First-principles data

formula & space group & case & method & remark & result \\
\hline
V_Si near the SiO$_{2}$/Si(110) interface & - & d = 8.6 Å into Si from interface 1, 4 bonded Si neighbours & HISS & one site in one model; the same calculation in HSE06 missed its lab check & transition level above valence band of Si (+2/+1) 0.00 eV; transition level above valence band of Si (+1/0) 0.38 eV; transition level above valence band of Si (0/-1) 0.96 eV; transition level above valence band of Si (-1/-2) 1.27 eV \\
freestanding (111)-oriented nonpolar Pbcn HfO$_{2}$ thin film with a thickness of 5 cation layers & - & indexed with a = 4.9 Å, b = 5.7 Å, c = 5.2 Å, clean slab biaxially strained by +3% & r2SCAN+rVV10 & the same calculation in HSE06 missed its lab check; the k-mesh can miss a band edge & ionisation energy (from the bulk band edge, mean of both faces) 7.60 eV \\
amorphous InGaZnO_x (In/Ga/Zn molar ratio 2/1/3) & - & O atom (bonded to 1 Ga and 3 Zn; 3.02 Å from the defect) at an O vacancy holding two H (charge +2; as one H on metal and a hydroxyl; the missing O was bonded to 1 In and 2 Zn; nearest metals Zn at 1.9 Å, In at 2.2 Å, Zn at 2.4 Å, In at 3.1 Å and Zn at 3.6 Å) & LAK on r2SCAN geometries & such values missed their lab check; a learned potential made the glass & quadrupole coupling C_Q of ¹⁷O 3.08 MHz \\
atomic F on the Pt(111) surface & - & 2.1 F atoms/nm², most stable site & rev-vdW-DF2 & this method missed its lab check on pure metals & adsorption energy (F taken from gaseous HF minus ½ H2, negative if exothermic) 0.70 eV \\
am-InGaZnO$_{4}$ & - & In atom (bonded to 5 O; 3.82 Å from the defect) at interstitial H (charge -1; as H on metal; nearest metals Zn at 1.7 Å, Zn at 1.7 Å, Zn at 2.6 Å, Zn at 2.8 Å and Zn at 3.3 Å) & DFT (r2SCAN) & not checked against measurements; a learned potential made the glass; usually not the lowest form at this charge; includes a lasting rearrangement of the glass; without the cell's charged background, about 0.2 eV higher per unit of positive charge; with the core hole its sign may differ & initial-state In 1s binding-energy shift (relative to its element's mean in the defect-free film) -0.05 eV; initial-state In 1s binding-energy shift (relative to the same atom without the defect) 0.12 eV \\
gas-phase reaction Al(CH2CHCH2)I2 → Al(CH2CHCH2)I + I & - & - & a collision-limit estimate on ωB97M-V//PBE0-D3(BJ) with Lindemann falloff & not checked against measurements & log10 of an upper bound on the rate constant in s⁻¹ (300 °C, in 100 Pa of N2) -13.1 \\
Sn_Ga + H near the interface of amorphous Al$_{2}$O$_{3}$ on amorphous InGa$_{3}$Zn$_{2}$O$_{8}$ & - & a-InGa$_{3}$Zn$_{2}$O$_{8}$ side of interface 1, d = 0.7 Å & hybrid DFT (HSE06) & one site in one model; not checked against measurements & binding energy (positive if bound) relative to a free H atom (charge +1 before and after) 2.27 eV; binding energy (positive if bound) relative to a free H atom (charge 0 before and after) 3.62 eV \\
In-Zn-O in the amorphous phase (In:Zn at. ratio 1:1) & - & O atom (bonded to 2 In and 1 Zn at 1.92 to 2.14 Å), no defects, quench #1 & HSE06 on r2SCAN geometries & such values missed their lab check; a learned potential made the glass & quadrupole coupling C_Q of ¹⁷O 4.79 MHz \\
polar orthorhombic (Pca21) Hf0.25Zr0.75O2 with uncompensated vacancies on 4.69% of the O sites & - & stress-free, one quasi-random Zr24Hf8O61 cell & r2SCAN+rVV10 & not checked against measurements & mean static permittivity (at fixed strain) 24.0; mean optical permittivity 5.63; static permittivity along the long axis a (at fixed strain) 21.2; static permittivity along b (at fixed strain) 25.5; static permittivity along the polar axis c (at fixed strain) 25.1 \\
wz-GaN with a cation-site In concentration of 33.3% & - & (0001) growth plane, -3% biaxial strain, disorder represented by a single quasi-random Ga$_{32}$In$_{16}$N$_{48}$ supercell & DFT-PBEsol & not checked against measurements & longitudinal sound speed along c at open circuit 7.43 km/s \\
Br/ε-TaN(10-11) (atomic adlayer, N-terminated substrate) & - & surface cell area 1.12 nm² & rev-vdW-DF2 & the surface itself rearranges & work function (8.9 per nm²) 5.34 eV; mean Bader charge per adsorbate (8.9 per nm²) -0.48 e; work function (10.7 per nm²) 5.39 eV; mean Bader charge per adsorbate (10.7 per nm²) -0.47 e \\
amorphous InGaZnO_x (In/Ga/Zn molar ratio 1/1/4) & - & Zn atom (bonded to 4 O; 3.58 Å from the defect) at an O vacancy holding one H (charge -1; as H on metal; the missing O was bonded to 1 Ga and 2 Zn; nearest metals Ga at 1.9 Å, Zn at 2.0 Å, Zn at 2.5 Å, Zn at 3.5 Å and Zn at 3.6 Å) & DFT (r2SCAN) & such values missed their lab check; a learned potential made the glass; metals trap two of the electrons, and in HSE06 such forms are almost never as stable as charge +1; includes a lasting rearrangement of the glass; the sign means little, as η is near 1 & quadrupole coupling C_Q of ⁶⁷Zn -12.9 MHz; field-gradient asymmetry η 1 \\
gas-phase reaction HMe-amd → CH3NHC(CH3)N + CH3 & - & HMe-amd: N,N'-dimethylacetamidine & optB88-vdW//PBE0-D3(BJ) & - & reaction enthalpy at 298 K 314.6 kJ/mol \\
interstitial H in amorphous In2O3 & - & charge -1, as a hydroxyl whose O is bonded to In at 2.08 Å, In at 2.31 Å, with the next O 2.2 Å from H & DFT (r2SCAN) & a learned potential made the glass; this method's wavenumbers just missed their lab check & harmonic O-H stretch wavenumber 3702 cm-1; O-H bond length 0.968 Å; Bader charge of H 0.60 e \\
the aqueous cleavage of the Si-N bond of SiH(NH2)2-NHSiH3 (a cluster model of hydrogen-rich nitride or polysilazane) by OH⁻ & - & 3 further explicit waters, etchant at 1 mol/L, associative path & ωB97M-V/SMD//B3LYP-D4 & this method missed its lab check & Gibbs energy of the reactant complex relative to the separated reactants (25 °C) 29.9 kJ/mol; Gibbs energy of the first transition state relative to the separated reactants (Si-O forms, 25 °C) 54.5 kJ/mol; Gibbs energy of the first intermediate relative to the separated reactants (adduct, 25 °C) 18.5 kJ/mol; Gibbs energy of the second transition state relative to the separated reactants (H transfer, 25 °C) 56.6 kJ/mol; Gibbs energy of the second intermediate relative to the separated reactants (adduct, 25 °C) 40.7 kJ/mol; Gibbs energy of the third transition state relative to the separated reactants (Si-N breaks, 25 °C) 46.4 kJ/mol \\
Cl impurity at the Σ7 (21-30)[0001] symmetric tilt grain boundary in hexagonal close-packed Ru & - & area per solute atom of 0.61 nm² & DFT (r2SCAN) & not checked against measurements; the host has moments that may be an artifact & free-surface segregation energy from a substitutional site in bulk Ru (negative if bound) (solute at its most stable site on either fracture surface) -6.72 eV \\
adsorbed MoF$_{6}$ on clean NiAl(110) & - & molecular adsorbate, areal density 1.08 nm⁻² & rev-vdW-DF2 & partly dissociated, with a bond stretched by over 18% & shortest bond from adsorbate Mo to surface Ni 2.44 Å \\
F_O in amorphous In-Zn oxide (In:Zn = 1:3) & - & mean across sites & DD-PBE0 & a learned potential made the glass; not checked against measurements; the sites that gave a value needn't be typical & reaction energy of filling the O vacancy (negative if favourable) (from ½F2, charge 0 when empty and +1 when filled, Fermi level at the conduction band minimum) -4.29 eV; reaction energy of filling the O vacancy (negative if favourable) (from ½F2, charge +2 when empty and +1 when filled, Fermi level at the conduction band minimum) -4.45 eV \\
TiSi$_{2}$(s) growth from the gas-phase reactants Ti(C$_{6}$H$_{6}$)$_{2}$ + 2 SiCl$_{4}$ + 4 H$_{2}$ with 2 C$_{6}$H$_{6}$ and 8 HCl as gaseous by-products & - & - & RPBE//rev-vdW-DF2 & this method missed its lab check, putting depositions too far uphill & electronic reaction energy 3.49 eV; reaction free energy with each gas at 1 bar (200 °C) 1.26 eV; reaction free energy with each gas at 1 bar (300 °C) 0.80 eV; reaction free energy with each gas at 1 bar (400 °C) 0.33 eV \\
Cu_Ta in a-Ta$_{50}$N$_{32}$O$_{18}$ & - & mean value over the sites sampled & PBEsol on r2SCAN geometries & not checked against measurements; a learned potential made the glass & substitution energy (against bulk Cu and bulk Ta) 1.14 eV \\
H$_{3}$PO$_{4}$ attack on a SiH$_{2}$(GeH$_{3}$)-GeH$_{3}$ cluster representing SiGe with Si–Ge bond rupture in aqueous medium & - & direct reaction in 1 M etchant without forming an adduct, 3 extra explicit solvent waters & ωB97M-V/SMD//B3LYP-D4 & this method missed its lab check; the change with temperature is unreliable; ωB97M-V's barriers for Ge and SiGe are far above those from measured etch rates & Gibbs energy barrier at 80 °C (largest rise from the reactants or any minimum reached first) 124.8 kJ/mol; log10 of the Eyring rate per bond in s⁻¹ (80 °C, 1 mol/L of etchant) -5.6; Gibbs energy barrier at 160 °C (largest rise from the reactants or any minimum reached first) 140.3 kJ/mol; log10 of the Eyring rate per bond in s⁻¹ (160 °C, 1 mol/L of etchant) -4.0 \\
electron-attachment-induced dissociation of gaseous GeH$_{2}$(thf) into H and a loose complex of fragments with overall formula GeH(thf)⁻ & - & thf: tetrahydrofuran & r2SCAN-D4//ωB97X-D3(BJ) & not checked against measurements & thermochemical threshold energy at 0 K 2.05 eV \\
NiSi & Pnma & random distribution of Pt on the Ni sublattice, 6% of Ni sites, equivalent to 3.1 per 100 total lattice sites & DFT-PBEsol & - & density 6.58 g/cm³; volume change from the perfect crystal with as many sites (uncertain by 0.5 points or more) 1.7 % \\
amorphous InGaZnO_x (In/Ga/Zn molar ratio 3/2/1) & - & O atom (neighbours Ga at 1.82 Å (which has 3 O), In at 2.12 Å (5 O), In at 2.24 Å (6 O); 2.9 Å from the defect) at an O vacancy (charge +1; the missing O was bonded to 1 In and 2 Ga; nearest metals Ga at 1.8 Å, Ga at 2.1 Å, In at 2.6 Å, Ga at 3.3 Å and Zn at 3.6 Å) & LAK on r2SCAN geometries & a learned potential made the glass; it may ionize in a larger cell; this form is never the stable one in HSE06 & net s spin on the atom (in its PAW sphere) 0.006 electrons; net p spin on the atom (in its PAW sphere) 0.062 electrons \\
hexagonal Cu$_{3}$P & - & r2SCAN-relaxed structure & DFT-PBEsol & - & mean Fermi velocity 5.84 ×10⁵ m/s \\
the reaction SiCl4* → SiCl3* + Cl* on Si-terminated PtSi(011) (axes b < a < c) & - & - & r2SCAN+rVV10//rev-vdW-DF2 & the same calculation in rev-vdW-DF2 missed its lab check & activation barrier from the adsorbed reactant 0.56 eV; energy of the transition state relative to the gas-phase reactant 0.12 eV \\
an isolated pair of neutral He and Cr atoms & - & lowest electronic state found, relative to the separate atoms & scalar-relativistic Hartree-Fock & not checked against measurements & interaction energy (0.05 Å apart) 9670.7 eV; interaction energy (0.07 Å apart) 6131.9 eV; interaction energy (0.1 Å apart) 3636.7 eV; interaction energy (0.125 Å apart) 2570.1 eV; interaction energy (0.15 Å apart) 1912.4 eV; interaction energy (0.2 Å apart) 1158.7 eV \\
4H-SiC (P63mc) with Te on 6.25% of the Si sites (3.0×10²¹ cm⁻³) & - & periodic array of neutral dopants, site beside 4 C (quasi-cubic), at the undoped r2SCAN lattice, site symmetry m, no spin-orbit coupling & HSE06 on r2SCAN geometries & not checked against measurements; its carriers are neither clearly free nor bound & shift on doping of the lowest level into which the valence band edge splits (majority spin) -0.214 eV; spectral weight of the lowest level into which the valence band edge splits (majority spin) 14 %; shift on doping of the second-lowest level into which the valence band edge splits (majority spin) -0.124 eV; spectral weight of the second-lowest level into which the valence band edge splits (majority spin) 77 % \\
amorphous In-Ga-Zn oxide (In:Ga:Zn = 4:2:3) & - & Ga atom (bonded to 5 O; 3.73 Å from the defect) at an O vacancy (charge +2; the missing O was bonded to 2 In and 2 Zn; nearest metals In at 2.2 Å, Zn at 2.3 Å, Zn at 2.4 Å, In at 2.5 Å and In at 3.4 Å) & LAK on r2SCAN geometries & such values missed their lab check; a learned potential made the glass & quadrupole coupling C_Q of ⁷¹Ga -12.7 MHz \\
Ti(N(CH3)2)2(HCl)(NH2) adsorbed on N/Ti-terminated TiN(100) & - & - & rev-vdW-DF2 & some starts fell apart, so it may be short-lived & net Bader charge on the adsorbate -0.24 e; work function change on adsorption (one adsorbate per 1.07 nm²) -0.56 eV; highest harmonic wavenumber of the adsorbate 3429 cm-1 \\
W(CO)$_{6}$ over Mo(110) half covered by a (2×1) O adlayer in threefold hollows & - & molecular adsorbate, areal density 0.89 nm⁻² & r2SCAN+rVV10 & at best metastable, as a reacted form is lower in r2SCAN+rVV10 & shortest bond from adsorbate O to surface Mo 2.17 Å; shortest bond from adsorbate C to surface Mo 2.04 Å; largest change in W-C bond length on adsorption 0.195 Å; largest change in C-O bond length on adsorption 0.154 Å \\
Fe-doped tetragonal (P42/nmc) HfO$_{2}$ with Fe on 6.25% of cation sites and compensating vacancies on 1.56% of O sites & - & 0 GPa, Hf$_{30}$Fe$_{2}$O$_{63}$ quasirandom supercell, single configuration & r2SCAN+rVV10 & the tetragonal cell is distorted, and is tetragonal only on average & effective coordination number of Fe 4.2; mean bond length of Fe 1.931 Å; effective coordination number of Hf 6.7; mean bond length of Hf 2.132 Å; effective coordination number of O 3.3; mean bond length of O 2.120 Å \\